Computed values

Q: What does r2SCAN+D3(BJ)-ATM give for Ba2YLuO5 (P1) (remark: doubtful)?
A: The m_h* (harmonic average over directions) is 0.965 m_e.

Task: estimate the evGW@r2SCAN result for Ti2Pt2GeSi (R3m, #160).
Answer: calculated E_g (direct) 2.020 eV

Q: What does OFR2 give for niobium vanadium chloride (NbVCl6) (I4/mmm, #139) (remark: not the ground state; doubtful: it includes the strain energy of another functional's geometry)?
A: The formation energy from the elements is -1.3 eV atom⁻¹.

Q: What does r2SCAN+SOC give for intermetallic NbMoW10 (P-1, #2)?
A: The mean density of states in a window of roughly ±0.4 eV centred on E_F is 0.390 states/eV per atom.

Task: estimate the rev-vdW-DF2 result for Si2Br (R-3m, #166) (remark: doubtful: two programs disagree under rev-vdW-DF2).
Answer: c-axis lattice thermal conductivity at 300 K 1.055 W/m·K

Task: estimate the DFT (PBEsol) result for intermetallic BaLaCu2Zn2 (P-3m1, #164).
Answer: formation energy from the elements -0.2 eV atom⁻¹

Task: estimate the optB88-vdW result for magnesium tin oxide (MgSnO3) (P2_1/m, #11).
Answer: wavenumber of the lowest-lying optical phonon at the Brillouin zone centre (negative if imaginary) 85.25 cm-1

Task: estimate the PBEsol+D3(BJ) result for Rb2SeBr4 (I4/mmm, #139).
Answer: m_h* (harmonic average over directions) 5.152 m_e

Task: estimate the DFT (r2SCAN) result for Ga2Al3P2Sb3 (R3m, #160).
Answer: m_h* (harmonic average over directions) 0.177 m_e

Task: estimate the DFT (r2SCAN) result for intermetallic PtCu2 (Fm-3m, #225) (on the lattice of PtAl2).
Answer: wavenumber of the lowest-lying optical phonon at the Brillouin zone centre (negative if imaginary) 137.4 cm-1

In the lab, unstrained C (diamond, Fd-3m) shows a highest zone-centre phonon of 1332 cm⁻¹ (single crystal, T2g, Raman).
Task: estimate the DFT (LDA) result for C (R-3m) (+1.2% shear strain between [1-100] and [0001]) (remark: doubtful: the k-mesh, or the interpolation on it, may be too coarse; without LO-TO splitting).
Answer: top zone-centre optical mode 1608 cm-1

Task: estimate the DFT (PBEsol) result for Sn9Si (R3m) (+2% biaxial strain in the (0001) plane).
Answer: mean density of states in a window of roughly ±0.2 eV centred on E_F 0.086 states/eV per atom, strain energy 7.496 meV/atom and mean in-plane stress (negative in compression) 1.719 GPa

Q: What does vdW-DF3-opt2 give for Hf4CN3 (Cmmm)?
A: The cell volume per atom is 12 Å³/atom.

Q: What does HSEsol give for intermetallic TaNb (Cmme, #67)?
A: The cell volume per atom is 18 Å³/atom.

Q: What does PET-MAD-S 1.6 (machine-learned potential) give for zirconium niobium antimonide (ZrNbSb) (I4/mmm, #139) (+2% biaxial strain in the (100) plane, other dimensions held)?
A: The strain energy is 13.16 meV/atom and the mean in-plane stress (negative in compression) is 4.840 GPa.

Task: estimate the PET-OMat-S (machine-learned potential) result for intermetallic Zr2Co (I4/mcm, #140) (remark: without LO-TO splitting).
Answer: top zone-centre optical mode 197 cm-1